Simulation summary

We ran r²SCAN on the (121) twin interface in monoclinic HfO2 (remark: from thin grains and few k-points, so it can be tenths of an eV off) and found that its highest occupied level relative to the bulk VBM is 0.07 eV and its lowest unoccupied state relative to the bulk CB minimum is 0.00 eV.
We ran r²SCAN on the Σ9 (5 5 11)/(1 1 13)[1-10] asymmetric tilt grain boundary in diamond-cubic Si (remark: from thin grains and few k-points, so it can be tenths of an eV off; a lower structure may exist) and found that its highest occupied level relative to the bulk VBM is -0.09 eV and its lowest unoccupied state relative to the bulk CB minimum is 0.05 eV.
We ran r²SCAN on the Σ3 (110) twist grain boundary in rock-salt MgO (remark: from thin grains and few k-points, so it can be tenths of an eV off; the two grains' band edges are offset, which narrows the gap) and found that its highest occupied level relative to the bulk VBM is 0.27 eV and its lowest unoccupied state relative to the bulk CB minimum is -1.69 eV.